amorphous ternary oxide containing indium and zinc in a mole ratio of 1 to 5, Zn atom (bonded to 4 O; 3.82 Å from the defect) at an O vacancy (charge 0; the missing O was bonded to 4 Zn; nearest metals Zn at 1.6 Å, Zn at 1.8 Å, Zn at 1.8 Å, Zn at 2.2 Å and Zn at 2.7 Å) by LAK on r2SCAN geometries (remark: such values missed their lab check; a learned potential made the glass; it may ionize in a larger cell; the sign means little, as η is near 1) -> electric quadrupole interaction constant C_Q(⁶⁷Zn) -23.1 MHz
amorphous ternary oxide containing gallium and zinc in a mole ratio of 1 to 1, Zn atom (bonded to 4 O; 3.81 Å from the defect) at an O vacancy (charge +2; the missing O was bonded to 2 Ga and 1 Zn; nearest metals Zn at 2.0 Å, Ga at 2.2 Å, Ga at 2.9 Å, Zn at 3.3 Å and Ga at 3.5 Å) by r2SCAN (remark: such values missed their lab check; a learned potential made the glass; the sign means little, as η is near 1) -> electric quadrupole interaction constant C_Q(⁶⁷Zn) 21.9 MHz, quadrupolar asymmetry 0.92
amorphous ternary oxide containing indium and zinc in a mole ratio of 1 to 3, Zn atom (bonded to 4 O; 3.94 Å from the defect) at interstitial H (charge -1; as H on metal; nearest metals Zn at 1.6 Å, Zn at 1.9 Å, In at 2.2 Å, Zn at 3.0 Å and Zn at 3.1 Å) by LAK on r2SCAN geometries (remark: such values missed their lab check; a learned potential made the glass; usually not the lowest form at this charge) -> electric quadrupole interaction constant C_Q(⁶⁷Zn) -16.9 MHz
amorphous indium gallium zinc oxide with an atomic ratio of In:Ga:Zn = 2:3:1, Zn atom (bonded to 4 O at 1.89 to 2.02 Å) (the higher in coupling of 2 such), defect-free, melt-quenched sample 6 by LAK on r2SCAN geometries (remark: such values missed their lab check; a learned potential made the glass) -> electric quadrupole interaction constant C_Q(⁶⁷Zn) 21.4 MHz
amorphous Ga-Zn oxide (Ga:Zn = 1:5), Zn atom (bonded to 4 O; 3.85 Å from the defect) at interstitial H (charge +1; as a hydroxyl; nearest metals Zn at 2.4 Å, Zn at 2.4 Å, Zn at 2.5 Å, Zn at 2.5 Å and Zn at 2.7 Å) by HSE06 on r2SCAN geometries (remark: such values missed their lab check; a learned potential made the glass) -> electric quadrupole interaction constant C_Q(⁶⁷Zn) -6.9 MHz
amorphous indium gallium zinc oxide with an atomic ratio of In:Ga:Zn = 3:1:2, Zn atom (bonded to 4 O; 3.31 Å from the defect) at interstitial H (charge -1; as H on metal; nearest metals In at 1.9 Å, In at 2.0 Å, Zn at 2.3 Å, Zn at 2.8 Å and In at 3.2 Å) by LAK on r2SCAN geometries (remark: such values missed their lab check; a learned potential made the glass; usually not the lowest form at this charge) -> electric quadrupole interaction constant C_Q(⁶⁷Zn) 10.9 MHz
amorphous In-Ga-Zn oxide (In:Ga:Zn = 1:3:6), Zn atom (bonded to 5 O at 1.95 to 2.36 Å), defect-free, quenched sample 5 by r2SCAN with semicore states (remark: such values missed their lab check; a learned potential made the glass) -> electric quadrupole interaction constant C_Q(⁶⁷Zn) -31.4 MHz
amorphous ternary oxide containing gallium and zinc in a mole ratio of 1 to 2, Zn atom (bonded to 4 O; 3.77 Å from the defect) at an O vacancy with one H 2.8 Å away (charge -1; as H on metal; the missing O was bonded to 3 Ga; the metals nearest to the vacant site are Ga at 1.5 Å, Ga at 1.6 Å, Ga at 2.5 Å, Zn at 3.3 Å and Zn at 3.7 Å) by LAK on r2SCAN geometries (remark: such values missed their lab check; a learned potential made the glass; metals trap two of the electrons, and in HSE06 such forms are almost never as stable as charge +1) -> electric quadrupole interaction constant C_Q(⁶⁷Zn) -14.2 MHz
amorphous ternary oxide containing indium and zinc in a mole ratio of 1 to 2, Zn atom (neighbours O at 1.90, 2.02 and 2.05 Å; H at 1.60 Å; nearest metal Zn at 2.92 Å; 1.6 Å from the defect) at interstitial H (charge -1; as H on metal; nearest metals Zn at 1.6 Å, In at 2.2 Å, Zn at 2.4 Å, In at 3.1 Å and Zn at 3.1 Å) by r2SCAN (remark: such values missed their lab check; a learned potential made the glass; usually not the lowest form at this charge) -> electric quadrupole interaction constant C_Q(⁶⁷Zn) -23.6 MHz, quadrupolar asymmetry 0.72
amorphous indium gallium zinc oxide with an atomic ratio of In:Ga:Zn = 1:1:4, Zn atom (bonded to 4 O at 1.90 to 2.15 Å), defect-free, melt-quenched sample 6 by r2SCAN with semicore states (remark: such values missed their lab check; a learned potential made the glass) -> electric quadrupole interaction constant C_Q(⁶⁷Zn) -30.6 MHz
amorphous indium gallium zinc oxide with an atomic ratio of In:Ga:Zn = 1:4:1, Zn atom (bonded to 5 O; to 4 O without the defect; 3.08 Å from the defect) at an O vacancy with one H 2.6 Å away (charge -1; as H on metal; the missing O was bonded to 1 In and 2 Ga; the metals nearest to the vacant site are Ga at 1.4 Å, In at 1.9 Å, Ga at 2.1 Å, Zn at 3.1 Å and Ga at 3.4 Å) by LAK on r2SCAN geometries (remark: such values missed their lab check; a learned potential made the glass; metals trap two of the electrons, and in HSE06 such forms are almost never as stable as charge +1) -> electric quadrupole interaction constant C_Q(⁶⁷Zn) 15.8 MHz
amorphous indium gallium zinc oxide with an atomic ratio of In:Ga:Zn = 2:1:3, Zn atom (bonded to 4 O; 2.93 Å from the defect) at interstitial H (charge +1; as a hydroxyl; nearest metals In at 2.4 Å, Zn at 2.4 Å, Zn at 2.5 Å, Zn at 2.6 Å and Zn at 2.7 Å) by LAK on r2SCAN geometries (remark: such values missed their lab check; a learned potential made the glass; the sign means little, as η is near 1) -> electric quadrupole interaction constant C_Q(⁶⁷Zn) 22.8 MHz
amorphous In-Ga-Zn oxide (In:Ga:Zn = 1:1:2), Zn atom (bonded to 4 O; 3.07 Å from the defect) at interstitial H (charge +1; as a hydroxyl; nearest metals Zn at 2.3 Å, Zn at 2.4 Å, Ga at 2.8 Å, Zn at 3.1 Å and Ga at 3.2 Å) by r2SCAN (remark: such values missed their lab check; a learned potential made the glass) -> electric quadrupole interaction constant C_Q(⁶⁷Zn) 50.5 MHz, quadrupolar asymmetry 0.43
amorphous indium gallium zinc oxide with an atomic ratio of In:Ga:Zn = 3:1:1, Zn atom (bonded to 4 O at 1.96 to 2.12 Å), defect-free, melt-quenched sample 8 by LAK on r2SCAN geometries (remark: such values missed their lab check; a learned potential made the glass; the sign means little, as η is near 1) -> electric quadrupole interaction constant C_Q(⁶⁷Zn) 18.0 MHz
amorphous In-Zn oxide (In:Zn = 5:1), Zn atom (bonded to 4 O; 3.05 Å from the defect) at an O vacancy (charge +2; the missing O was bonded to 3 In; nearest metals In at 2.1 Å, In at 2.1 Å, In at 2.7 Å, Zn at 3.0 Å and In at 3.8 Å) by HSE06 on r2SCAN geometries (remark: such values missed their lab check; a learned potential made the glass) -> electric quadrupole interaction constant C_Q(⁶⁷Zn) -23.9 MHz
amorphous ternary oxide containing indium and zinc in a mole ratio of 1 to 1, Zn atom (neighbours O at 1.88, 1.90 and 1.91 Å; nearest metal Zn at 2.70 Å; 2.88 Å from the defect) at interstitial H (charge +1; as a hydroxyl; nearest metals Zn at 2.5 Å, Zn at 2.5 Å, In at 2.6 Å, Zn at 2.9 Å and Zn at 2.9 Å) by r2SCAN (remark: such values missed their lab check; a learned potential made the glass) -> electric quadrupole interaction constant C_Q(⁶⁷Zn) 53.9 MHz, quadrupolar asymmetry 0.09
amorphous indium gallium zinc oxide with an atomic ratio of In:Ga:Zn = 5:1:6, Zn atom (bonded to 5 O; 3.76 Å from the defect) at an O vacancy holding one H (charge +1; as H on metal; the missing O was bonded to 3 In; nearest metals In at 2.1 Å, In at 2.3 Å, In at 2.5 Å, Zn at 3.4 Å and In at 3.5 Å) by r2SCAN (remark: such values missed their lab check; a learned potential made the glass) -> electric quadrupole interaction constant C_Q(⁶⁷Zn) 15.6 MHz, quadrupolar asymmetry 0.62
amorphous In-Ga-Zn oxide (In:Ga:Zn = 10:1:1), Zn atom (bonded to 4 O at 1.89 to 1.96 Å), defect-free, quenched sample 6 by r2SCAN with semicore states (remark: such values missed their lab check; a learned potential made the glass; the sign means little, as η is near 1) -> electric quadrupole interaction constant C_Q(⁶⁷Zn) 20.3 MHz
amorphous Ga-Zn oxide (Ga:Zn = 2:1), Zn atom (bonded to 4 O; 3.28 Å from the defect) at an O vacancy (charge +2; the missing O was bonded to 2 Ga and 1 Zn; nearest metals Zn at 1.8 Å, Ga at 2.1 Å, Ga at 2.6 Å, Zn at 3.0 Å and Ga at 3.3 Å) by r2SCAN (remark: such values missed their lab check; a learned potential made the glass) -> electric quadrupole interaction constant C_Q(⁶⁷Zn) 9.0 MHz, quadrupolar asymmetry 0.25
amorphous ternary oxide containing indium and zinc in a mole ratio of 2 to 1, Zn atom (bonded to 5 O at 1.92 to 2.27 Å), defect-free, melt-quenched sample 4 by r2SCAN with semicore states (remark: such values missed their lab check; a learned potential made the glass) -> electric quadrupole interaction constant C_Q(⁶⁷Zn) -25.1 MHz
amorphous indium gallium zinc oxide with an atomic ratio of In:Ga:Zn = 1:2:1, Zn atom (bonded to 4 O at 1.88 to 2.06 Å), defect-free, melt-quenched sample 5 by r2SCAN with semicore states (remark: such values missed their lab check; a learned potential made the glass) -> electric quadrupole interaction constant C_Q(⁶⁷Zn) 30.7 MHz
amorphous ternary oxide containing gallium and zinc in a mole ratio of 5 to 1, Zn atom (bonded to 4 O; 2.83 Å from the defect) at an O vacancy (charge +2; the missing O was bonded to 2 Ga and 1 Zn; nearest metals Ga at 1.6 Å, Ga at 2.4 Å, Zn at 2.8 Å, Ga at 3.4 Å and Ga at 3.6 Å) by r2SCAN (remark: such values missed their lab check; a learned potential made the glass) -> electric quadrupole interaction constant C_Q(⁶⁷Zn) 29.5 MHz, quadrupolar asymmetry 0.21